Calculated properties

With PBE0-D3(BJ)/SMD//B3LYP-D4, we obtain for the aqueous cleavage of the In-P bond of In(OH)2(H2O)-PH2 (a cluster model of InP) by water (1 further explicit water, in pure water, hydrolysis) (remark: this method missed its lab check; includes the metal's uptake of water; the metal may hold too few waters) a Gibbs energy of the reactant complex relative to the separated reactants (25 °C) of -2.3 kJ/mol, a Gibbs energy of the first transition state relative to the separated reactants (3 H transfers, 25 °C) of 79.3 kJ/mol, a Gibbs energy of the intermediate relative to the separated reactants (with the bond whole and no new group other than water on the metal, 25 °C) of 43.6 kJ/mol and a Gibbs energy of the product complex relative to the separated reactants (25 °C) of 50.9 kJ/mol. With scalar-relativistic ωB97M-V, we obtain for the Cl–Mo pair (neutral atoms, isolated) (lowest-energy state found, separate α and β spatial orbitals) (remark: unlike r2SCAN's) a net number of unpaired spins (0.4 Å apart) of 1, a net number of unpaired spins (0.45 Å apart) of 1, a net number of unpaired spins (1.4 Å apart) of 3, a net number of unpaired spins (1.5 Å apart) of 3 and a net number of unpaired spins (1.6 Å apart) of 3. With r²SCAN, we obtain for Al on Si's site next to C on Si's site in α-quartz SiO2 (P3221) (charge -1) (remark: such values missed their lab check) an initial-state O 1s binding-energy shift from the perfect crystal (one atom 0.6 Å from the defect's centre) of -1.40 eV, an initial-state O 1s binding-energy shift from the perfect crystal (one atom 2.0 Å from the defect's centre) of -0.59 eV, an initial-state O 1s binding-energy shift from the perfect crystal (one atom 2.3 Å from the defect's centre) of -2.09 eV, an initial-state O 1s binding-energy shift from the perfect crystal (one atom 2.4 Å from the defect's centre) of -0.55 eV, an initial-state O 1s binding-energy shift from the perfect crystal (one atom 2.6 Å from the defect's centre) of -0.50 eV and an initial-state O 1s binding-energy shift from the perfect crystal (one atom 2.7 Å from the defect's centre) of -2.16 eV. With PBE0-D3(BJ)/SMD//B3LYP-D4, we obtain for the aqueous cleavage of the Si-Si bond of SiH2(SiH3)-SiH3 (a cluster model of silicon) by HF2⁻ (3 further explicit waters, etchant at 1 mol/L, associative path) (remark: this method missed its lab check; rough, as its top isn't a saddle) a Gibbs energy barrier at 25 °C (largest rise from the reactants or any minimum reached first) of 116.9 kJ/mol and a log10 of the Eyring rate per bond in s⁻¹ (25 °C, 1 mol/L of etchant) of -7.7. Calculations on the reaction Rh(C2H4)2(acac)(g) + 2 (CH3)3CNH2(g) → Rh(s) + 2 CH2CNH(g) + 2 CH2CO(g) + 9/2 C2H6(g) (acac: acetylacetonate) with r²SCAN+rVV10//rev-vdW-DF2 (remark: this method missed its lab check, putting depositions too far uphill) yield an electronic reaction energy of 4.74 eV, a reaction free energy with each gas at 1 bar (200 °C) of -0.17 eV, a reaction free energy with each gas at 1 bar (300 °C) of -1.07 eV and a reaction free energy with each gas at 1 bar (400 °C) of -1.95 eV. Calculations on Al,Gd-codoped polar orthorhombic (Pca2_1) ZrO2 with Al on 3.12% and Gd on 3.12% of the cation sites and compensating vacancies on 1.56% of the O sites (cell and ions relaxed to zero stress, single Zr30AlGdO63 SQS cell) with HSE06 on r²SCAN+rVV10 geometries (remark: not checked against measurements; 4f levels left out) yield a computed band gap (counting any defect levels) of 5.19 eV. With RPBE//rev-vdW-DF2, we obtain for a (01-11)-oriented surface of Ni2Al3 (P-3m1) (outer planes as cut: Ni/Al/Al/Ni at depths of 0.0/0.4/1.4/1.8 Å, axes: 4.0 × 4.0 × 4.9 Å) (remark: not checked against measurements) a surface energy (at mid-range chemical potentials) of 2.22 J/m2. With PW6B95-D3(BJ)//ωB97X-D3(BJ), we obtain for the pre-reaction complex of the gas-phase protolysis TiBr4 + HCOOH → Ti(HCOO)Br3 + HBr (S = 0) (remark: not checked against measurements) an enthalpy at 298 K relative to the separated reactants of -32.9 kJ/mol. Calculations on the reaction OH* + phenol → OPh* + H2O on a-Al2O3 with an OH site density of 7.2 sites/nm² (1.11 nm² periodic slab, gas held at 10 Pa) with transition-state theory on ωB97M-V//r²SCAN+rVV10 (remark: r2SCAN+rVV10 missed its lab check on sticking probabilities; includes a surface proton's move; one patch of a glass that a learned potential made; the slab has a lower form) yield a Arrhenius activation energy of the reaction from the adsorbed state (250 °C) of 0.79 eV and a log10 of the rate constant of the reaction from the adsorbed state in s⁻¹ (250 °C) of 5.0. Calculations on anatase TiO2 (001) (bulk I41/amd, free-standing slab, 6 cation layers) (biaxially strained by +2%, no adsorbates) with r²SCAN on r²SCAN+rVV10 geometries (remark: not checked against measurements) yield a surface energy (mean of both faces, relative to the equally strained crystal) of 1.22 J/m2 and a magnitude of the difference between its faces' vacuum levels of 0.00 eV. With r²SCAN, we obtain for a Zn atom (bonded to 4 O; 2.55 Å from the defect) at interstitial H (charge +1; as a hydroxyl; nearest metals Ga at 2.4 Å, Zn at 2.6 Å, Ga at 2.6 Å, In at 2.7 Å and In at 2.7 Å) in amorphous InGaZnO4 (cooled at 270 K/ps) (remark: such values missed their lab check; a learned potential made the glass) a quadrupole coupling C_Q of ⁶⁷Zn of 34.0 MHz and a field-gradient asymmetry η of 0.32. Calculations on the reaction AsH2* + H* → AsH* + H2(g) (elimination from an adsorbed fragment; the group's H leaves with the other site's H) at a threefold atom at the trench's edge and the dimer atom that it bears (Ga-AsH2 and As-H) on otherwise pristine GaAs(001)-(2×4)β2 (2.55 nm² slab cell) with RPBE//r²SCAN+rVV10 (remark: not checked against measurements) yield a reaction energy (to the separated products, at the best site found) of 0.29 eV. Calculations on an antiparallel stack of one upper SnS2 layer and one lower GaS layer with the AbbA BaC stacking pattern (bottom-up stacking notation, uppercase anions, strained into a commensurate 1×1 cell) with DFT-LDA (remark: not checked against measurements) yield an interlayer spacing between the facing atomic planes of 2.946 Å, an electrostatic potential step (vacuum above minus below) of -63.5 mV, an interlayer shear mode of rigid layers of 18.1 cm-1 and an interlayer breathing mode of rigid layers of 32.6 cm-1. Calculations on the Na–Br pair (neutral atoms, isolated) (lowest-energy state found, separate α and β spatial orbitals) with scalar-relativistic MP2 (remark: unlike r2SCAN's) yield a net number of unpaired spins (0.3 Å apart) of 0.00. Calculations on Mo_4 on bare CoSi2(111) terminated by a Si-Co-Si trilayer (most stable structure located, not reacted with the substrate) with r²SCAN+rVV10 (remark: this method missed its lab check; the flat form isn't level) yield a binding energy per atom against isolated adatoms (positive if bound) of -0.77 eV, an energy per atom relative to the bulk metal of 0.75 eV, a binding energy per atom against free atoms (positive if bound) of 5.24 eV and an energy to split into adsorbed clusters of 2 and 2 atoms of 1.32 eV. Calculations on (Nb, N) co-substituted perovskite SrTiO3 (1 Nb on Ti sites and 1 N on O sites per 8 formula units) (minimum-energy configuration among those sampled, fully optimized, P1 symmetry, a ≤ b ≤ c in pseudocubic notation) with DFT-LDA (remark: the same calculation in PBEsol on the r2SCAN+rVV10 structure missed its lab check) yield an optical permittivity along a of 6.27, an optical permittivity along b of 6.28 and an optical permittivity along c of 6.57. With HSE, we obtain for interstitial hydrogen in amorphous indium gallium zinc oxide (In:Ga:Zn = 3:2:1) (remark: a learned potential made the glass; not checked against measurements; only 14 of 32 sites gave a value; in r2SCAN it would probably ionise first at some sites; a larger cell would probably lower r2SCAN's barrier at some sites) a standard deviation over sites of the lowest single-hop barrier (charge -1, from H on metal to a hydroxyl) of 0.28 eV. With LAK on r²SCAN geometries, we obtain for an O atom (bonded to 4 In; 3.59 Å from the defect) at an O vacancy (charge +2; the missing O was bonded to 3 In; nearest metals In at 2.3 Å, In at 2.3 Å, In at 2.5 Å, In at 3.1 Å and In at 3.2 Å) in amorphous multicomponent oxide with In, Ga and Zn cations in a mole ratio of 10:1:1 (remark: such values missed their lab check; a learned potential made the glass; the sign means little, as η is near 1) a quadrupole coupling C_Q of ¹⁷O of 1.34 MHz. Calculations on a shorted capacitor of polar (Pca21) HfO2 (111) between Ir(111) electrodes (6 cation planes thick, fcc Ir strained to fit the film, abrupt single-domain model, polarization counted from cubic fluorite) with r²SCAN+rVV10 (remark: not checked against measurements) yield an out-of-plane polarization in the film's middle as a share of the bulk's of 104 %. Calculations on a surface Zr vacancy on C49-ZrSi2(001) with Si/Zr termination (unreconstructed surface) with r²SCAN (remark: not checked against measurements; its lowest form is Si vacancy plus Si on Zr's site; a lower form of the defect may exist; this ideal face wouldn't be stable in equilibrium) yield an effective formation energy (against the bulk, stoichiometric crystal at 300 °C) of 0.26 eV. Calculations on an O atom (neighbours Ga at 1.85 Å (which has 4 O), In at 2.19 Å (6 O), In at 2.28 Å (6 O), In at 2.36 Å (6 O)) in amorphous In-Ga-Zn oxide (In:Ga:Zn = 3:1:2) (defect-free, quenched sample 3, 1 eV broadening, energy scale calibrated to ZnO's measured peak) with r²SCAN with half a core hole (remark: not checked against measurements; a learned potential made the glass) yield a peak cross-section of the O K-edge absorption (1st of 4 peaks) of 1.20 Mb, a peak cross-section of the O K-edge absorption (2nd of 4 peaks) of 0.83 Mb, a peak cross-section of the O K-edge absorption (3rd of 4 peaks) of 0.93 Mb and a peak cross-section of the O K-edge absorption (4th of 4 peaks) of 0.42 Mb. With rev-vdW-DF2//r²SCAN+rVV10, we obtain for the reaction In* + 3 F* + Si(CH3)3(OCH3)(g) → In vacancy + InF2(OCH3)(g) + SiF(CH3)3(g) at a top In atom (originally bonded to 6 F) on InF3(01-12) facet (lateral cell area of 1.17 nm²) (remark: r2SCAN+rVV10 missed its lab check on which materials etch) an overall reaction energy per atom removed of 4.03 eV. With transition-state theory on rev-vdW-DF2//r²SCAN+rVV10, we obtain for the reaction [C6H6N]* + SiH2I2 → I* + [C6H6N]SiH2I at a full inhibitor layer of aniline (bound by aniline → C6H6N* + ½ H2; 5.4 per nm²) on clean (111) facet of Cu (1.48 nm² periodic slab, gas held at 10 Pa) (remark: not checked against measurements; a lower path may exist; from a constrained structure, not a true saddle; with estimated vibrations) a log10 of the rate constant of the reaction from the adsorbed state in s⁻¹ (400 °C) of -21.4. Calculations on the gas-phase dissociative ionization e⁻ + CuCl(vtms) → Cu(vtms)⁺ (rearranged) + Cl + 2 e⁻ (vtms: vinyltrimethylsilane) with B2GP-PLYP-D3(BJ)//ωB97X-D3(BJ) (remark: not checked against measurements) yield a thermochemical threshold energy at 0 K of 10.59 eV.